Calculated properties

r2SCAN+rVV10 run on a free-standing (110) film of 10 cation layers cut from rock salt (Fm-3m) MgO, 2×2 cell, with 2 × (O replaced by 2 F) on each face per 50 Å² cell (remark: not checked against measurements) finished: tensile (+) or compressive (−) surface stress along the cell's 5.92 Å axis = -2.53 N/m, in-plane surface stress normal to the 5.92 Å lattice vector (positive = tensile) = 1.11 N/m, magnitude of the shear component of the surface stress along the 5.92 Å axis = 0.34 N/m